Calculated properties

Formula, Space group, Case, Theory, Remark, Computed band gap [eV]
trigonal MoRuIrO6, P3m1, -, HSE06, -, 0.00
U2O4BrCl, -, 2D slab, PBEsol, doubtful: the gap is so narrow that the bands may be crossed or inverted, 0.02
monoclinic Ag2HgSiS3Te (010), Cm, 11.9 Å thick film, PBEsol, -, 1.00
orthorhombic Ca3FeN3 (010), Cmcm, 9.9 Å thick film, HSE06, -, 1.06
WMoPt4, -, "(110) film, about 8 Å thick, with V for the outermost Mo", HSE06, -, 0.00
HgZn4STe4, Imm2, "(100) surface, 8.5 Å film", HSE06, -, 2.41
monoclinic Ta6FeRu, C2/m, -, r2SCAN, -, 0.00
cubic MnRuNiGa (110), F-43m, 4.1 Å thick film, PBEsol, -, 0.00
Mg2Ag3In, P-3m1, "(10-10) surface, 16.2 Å film", HSE06, -, 0.00
monoclinic Cs2Cd2SPo2 (010), C2/m, 9.4 Å thick film, HISS, -, 2.41
Ti2Nb3N5, I4/mmm, -, PBEsol, -, 0.00
cubic UNi5, F-43m, -, PBEsol, -, 0.00
monoclinic Ca2CuF8, C2/m, -, HSE12, -, 1.55
cubic MnFeAs, F-43m, -, PBEsol+SOC, -, 0.00
monoclinic Nb2TeSeS2, Pm, -, HSE06+D3(BJ), -, 0.00
tetragonal LaCuCoP2 (100), I-4m2, 7.9 Å thick film, HSE06, -, 0.00
tetragonal YGeS, P4/nmm, -, r2SCAN, -, 0.00
Ag3AsS4, Pmn21, -, M08-HX, -, 4.28
trigonal Mg2CdHgSe4 (11-20), P3m1, 8.6 Å thick film, r2SCAN, -, 1.95
Y3Rh2Au3, -, "film, in (10-10) orientation,, around 12 Å in thickness, indices relative to the ordered structure's axes, outermost Rh exchanged for Pd", r2SCAN, -, 0.00
hexagonal Zr6GeSb2 (10-10), P-62m, 19.5 Å thick film, PBEsol, -, 0.00
Co3Ni3Cu10, Cmmm, -, r2SCAN, -, 0.00
MoCl4, C2/m, -, rVV10, -, 0.00
monoclinic Pb8Se3Te5, P2/m, -, WC, -, 0.36